Computed values

Compound	System	Theory	Change in the anion's energy on relaxing from the neutral's geometry [eV]
gaseous Ni(OH)(hfac)	name: (hexafluoroacetylacetonato)(hydroxo)nickel	ωB97M-V//ωB97X-D3(BJ)	-0.28